[r2SCAN+rVV10] Cs2AcBiS4 [P2/m]: Cs 5p orbital occupancy per atom = 5.9, occupied Cs 5p band center relative to the valence band maximum = -7.94 eV, Bi 6s orbital occupancy per atom = 2.0, occupied Bi 6s band center relative to the valence band maximum = -9.44 eV, Bi 6p orbital occupancy per atom = 2.1, Ac 6d orbital occupancy per atom = 1.8
[r2SCAN+rVV10] AgPbBr4 [P21/c]: Ag 4d orbital occupancy per atom = 9.7, silver 4d band centre (filled states only, Fermi level at zero) = -3.32 eV, Pb 6s orbital occupancy per atom = 1.9, lead 6s band centre (filled states only, Fermi level at zero) = -6.77 eV, Pb 6p orbital occupancy per atom = 1.4, Br 4p orbital occupancy per atom = 5.4